Simulation summary

## AlBN2 [P3m1]
PBEsol results
remark: without LO-TO splitting
highest optical phonon frequency at Γ: 1019 cm^-1

## AlIn6As6Sb [R3m], constrained to the In6AlP6Sb lattice
r2SCAN results
remark: without LO-TO splitting
highest optical phonon frequency at Γ: 385 cm^-1

## CuRh5 [P4/mmm]
HSE06 results
remark: without LO-TO splitting
highest optical phonon frequency at Γ: 253 cm^-1

## GaAlPAs [R3m]
r2SCAN results
remark: without LO-TO splitting
highest optical phonon frequency at Γ: 428 cm^-1